DFT results

GeO<sub>8</sub>Pb<sub>2</sub>Si (I-4, no. 82) was studied in DFT (r2SCAN) (remark: doubtful: the result may have an error that comes from the set-up or the analysis), where its mean radius of the first coordination shell around the lead site equals 2.248 Å.